1. monoclinic AlCu (C2/m, no. 12), Ti_Al defect, the 4i Al site whose nearest neighbor is Cu at 2.50 Å, cell with β = 125°: DFT-r2SCAN (remark: not checked against measurements) E_f − E_f,min for Ti sites, Cu-rich limit bounded by zero native defect formation energy 0.16 eV, E_f − E_f,min for Ti sites, Al-rich limit bounded by zero native defect formation energy 0.59 eV, ΔEf relative to the most stable Ti site (midpoint chemical potentials) 0.16 eV
2. NiSi2 (Fm-3m), interstitial Ti: DFT-r2SCAN (remark: not checked against measurements; the real crystal may never be dilute in its defects) E_f − E_f,min for Ti sites, Ni-rich limit bounded by zero native defect formation energy 0.28 eV, E_f − E_f,min for Ti sites, Si-rich limit bounded by zero native defect formation energy 0.08 eV, ΔEf relative to the most stable Ti site (midpoint chemical potentials) 0.00 eV
3. orthorhombic RhSi (rhodium monosilicide) (Pnma, no. 62), Ti_Rh defect: DFT-r2SCAN (remark: not checked against measurements) E_f − E_f,min for Ti sites, Rh-rich limit bounded by zero native defect formation energy 3.42 eV, E_f − E_f,min for Ti sites, Si-rich limit bounded by zero native defect formation energy 0.00 eV, ΔEf relative to the most stable Ti site (midpoint chemical potentials) 0.32 eV
4. trigonal Al₃Ni₂ (P3̄m1, no. 164), Tiᵢ defect: RPBE (remark: not checked against measurements) E_f − E_f,min for Ti sites, Ni-rich limit bounded by zero native defect formation energy 0.00 eV, E_f − E_f,min for Ti sites, Al-rich limit bounded by zero native defect formation energy 0.00 eV, ΔEf relative to the most stable Ti site (midpoint chemical potentials) 0.00 eV
5. tetragonal CuAl₂ (copper dialuminide) (I4/mcm, no. 140), Ti_Cu defect: DFT-r2SCAN (remark: not checked against measurements) E_f − E_f,min for Ti sites, Cu-rich limit bounded by zero native defect formation energy 2.15 eV, E_f − E_f,min for Ti sites, Al-rich limit bounded by zero native defect formation energy 0.81 eV, ΔEf relative to the most stable Ti site (midpoint chemical potentials) 1.48 eV
6. orthorhombic ZrSi₂ (zirconium disilicide) (Cmcm, no. 63), Ti_Zr defect: RPBE (remark: not checked against measurements) E_f − E_f,min for Ti sites, Zr-rich limit bounded by zero native defect formation energy 0.39 eV, E_f − E_f,min for Ti sites, Si-rich limit bounded by zero native defect formation energy 0.00 eV, ΔEf relative to the most stable Ti site (midpoint chemical potentials) 0.00 eV
7. cubic AlMo₃ (Pm3̄n, no. 223), Ti_Mo defect: DFT-PBEsol (remark: not checked against measurements) E_f − E_f,min for Ti sites, Mo-rich limit bounded by zero native defect formation energy 0.64 eV, E_f − E_f,min for Ti sites, Al-rich limit bounded by zero native defect formation energy 0.00 eV, ΔEf relative to the most stable Ti site (midpoint chemical potentials) 0.00 eV
8. orthorhombic Ni₂Si (dinickel silicide) (Pnma, no. 62), Ti_Si defect: RPBE (remark: not checked against measurements) E_f − E_f,min for Ti sites, Ni-rich limit bounded by zero native defect formation energy 0.00 eV, E_f − E_f,min for Ti sites, Si-rich limit bounded by zero native defect formation energy 1.90 eV, ΔEf relative to the most stable Ti site (midpoint chemical potentials) 0.37 eV
9. RuSi (Pm-3m), Ti on Ru's site: DFT-r2SCAN (remark: not checked against measurements; it's magnetic in only some functionals) E_f − E_f,min for Ti sites, Ru-rich limit bounded by zero native defect formation energy 1.37 eV, E_f − E_f,min for Ti sites, Si-rich limit bounded by zero native defect formation energy 0.00 eV, ΔEf relative to the most stable Ti site (midpoint chemical potentials) 0.64 eV
10. tetragonal WSi₂ (tungsten silicide) (I4/mmm, no. 139), Ti_Si defect: DFT-r2SCAN (remark: not checked against measurements) E_f − E_f,min for Ti sites, W-rich limit bounded by zero native defect formation energy 0.00 eV, E_f − E_f,min for Ti sites, Si-rich limit bounded by zero native defect formation energy 5.60 eV, ΔEf relative to the most stable Ti site (midpoint chemical potentials) 1.46 eV
11. orthorhombic NiSi (nickel monosilicide) (Pnma, no. 62), Ti_Si defect: RPBE (remark: not checked against measurements) E_f − E_f,min for Ti sites, Ni-rich limit bounded by zero native defect formation energy 0.00 eV, E_f − E_f,min for Ti sites, Si-rich limit bounded by zero native defect formation energy 1.99 eV, ΔEf relative to the most stable Ti site (midpoint chemical potentials) 0.12 eV